* FePdP (100) in P4/nmm, film thickness 10.8 Å: r2SCAN+rVV10 γ$_{surf}$ 1.5 J/m2
* InSn in Pmmn, Zn-on-In substitution (ZnIn), Zn doping level: 25%: HSE06 hybrid DFT DOS within ~0.4 eV of E$_F$ 0.435 states/eV per atom
* Zn2Sn2P3Sb in C2: HSE06 hybrid DFT formation energy from the elements -0.2 eV atom⁻¹
* Mg$_3$V$_2$O$_8$ in Cmce: r2SCAN+rVV10 formation energy from the elements -2.9 eV atom⁻¹
* InSb-IV in Cmcm: MS0 (remark: doubtful) DOS within ~0.4 eV of E$_F$ 0.357 states/eV per atom
* Ca2Nb2O7 in Fd-3m, C substituting for O (next to 4 Ca), 1 in 28: r2SCAN meta-GGA a 10.48 Å, ⟨d$_{NN}$⟩ (dopant site, 4-fold coordination) 2.394 Å, ΔV/V (per-atom volumes) 1.008 %
* InGa$_4$AsSb$_4$ (11$\bar{2}$0) in R3m, film thickness 6.5 Å: r2SCAN meta-GGA calculated minimum vertical band gap 0.663 eV
* La$_2$ScTiO$_6$ in P2$_1$/c: HSEsol largest local magnetic moment (spin contribution) 0.715 Bohr magnetons
* BaTaO$_3$ in Pm$\bar{3}$m: r2SCAN meta-GGA V/N 14 Å³/atom
* GaAlO3 in Cm, Pb substituting for Ga (site 2 of 3), 1 in 9: r2SCAN meta-GGA M$_{tot}$ per cell 1 Bohr magnetons, largest local magnetic moment (spin contribution) 0.213 Bohr magnetons
* AgCu$_3$ (100) in P4/nmm, film thickness 8.2 Å: vdW-DF3-opt2 DOS within ~0.2 eV of E$_F$ 0.329 states/eV per atom
* Sr$_2$Ag$_2$ZrS$_5$ (010) in C2/m, film thickness 5.8 Å: HSE06 hybrid DFT calculated energy band gap 1.0 eV
* Sc$_5$Co$_4$Sn (110) in P4/mmm, film thickness 4.3 Å: HSE12s (remark: doubtful) largest local magnetic moment (spin contribution) 2.113 Bohr magnetons
* CoNi$_2$Cu$_2$ (10$\bar{1}$0) in P$\bar{3}$m1, film thickness 8.6 Å: DFT (PBEsol) γ$_{surf}$ 2.5 J/m2
* CuSn2 in Pnma, (100) surface, 8.0 Å film: DFT (PBEsol) DOS within ~0.2 eV of E$_F$ 0.450 states/eV per atom
* Al$_4$Zr$_2$C$_5$ in C2/m, Br-on-C substitution (BrC) (next to 6 Zr), 1 of 15 replaced: r2SCAN+SOC DOS within ~0.4 eV of E$_F$ 0.163 states/eV per atom
* Ta$_8$Ag in I4/mmm, Li-on-Ag substitution (LiAg), 1 of 5 replaced: PET-OMAD-S (machine-learned potential) substitution energy E$_{sub}$ 0.6 eV
* Sr$_2$Ag$_2$PBi in P3m1, neutral missing Sr atom (VSr) (site 2 of 2), 24-atom supercell, elemental reference states: DFT (PBEsol) formation enthalpy 2.6 eV
* Ag$_3$Cu$_2$Al in P3m1, neutral Al on the Cu site (AlCu) (site 2 of 2), 24-atom supercell, elemental reference states: r2SCAN meta-GGA (remark: doubtful) formation enthalpy -0.7 eV
* Ca2Zn3 in P4/mbm, (100) surface, 10.6 Å film: DFT (PBEsol) γ$_{surf}$ 0.7 J/m2
* Na2MgSnSe4 in I-4, (100) surface, 10.3 Å film: HSE06 hybrid DFT ionization potential 6.5 eV
* Y$_5$Sc$_3$C$_2$N$_2$S$_4$ in Cm: r2SCAN+D3(BJ) V/N 17 Å³/atom
* TiCo5Al4 in P4/mmm, neutral Ti-on-Al antisite (next to 5 Al, 8 Co and 1 Ti), 40-atom cell, from the pure elements: r2SCAN meta-GGA (remark: doubtful: it includes the strain energy of another functional's geometry) formation enthalpy -0.7 eV
* RbTlZn$_2$Sb$_2$ (11$\bar{2}$0) in P$\bar{3}$m1, film thickness 6.8 Å: r2SCAN meta-GGA ionization potential 3.9 eV